Task: estimate the r²SCAN+rVV10 result for the band of the Si-H stretch of SiH bonded to three Si (2 modes per cell) at the reacting site after the step O-H* + MoO2Cl2 → O-MoO2Cl* + HCl on silicon (100)-(2×1) surface with one OH group and one hydrogen atom per dimer and the groups lined up on one side of the row (in-plane cell area of 1.2 nm²) (remark: the product may have lower forms).
Answer: position of the band's lowest-lying mode in the harmonic approximation 2169 1/cm and harmonic vibrational frequency of the band's highest mode 2174 1/cm

Task: estimate the r²SCAN+rVV10 result for the band of the antisymmetric deformation of CH3 bonded to In (4 modes per cell) at the reacting site after the step O-H* + InMe3 → O-InMe2* + CH4 on Q³ α-cristobalite SiO2(101) surface (4.9 SiOH nm⁻²) (in-plane cell area of 1.6 nm²) (remark: such values missed their lab check in r2SCAN+rVV10; the product may have lower forms).
Answer: position of the band's lowest-lying mode in the harmonic approximation 1437 1/cm and harmonic vibrational frequency of the band's highest mode 1446 1/cm